Formula	Symmetry	Functional	Energy spacing of the two uppermost valence bands [eV]
Na3Sn2ClF6	R-3c	DFT-r2SCAN	0.00